Calculations on ordered Sc$_{0.5}$In$_{0.5}$N [P$\bar{3}$m1, No. 164] with evGW@r²SCAN yield a computed minimum direct band gap of 2.205 eV.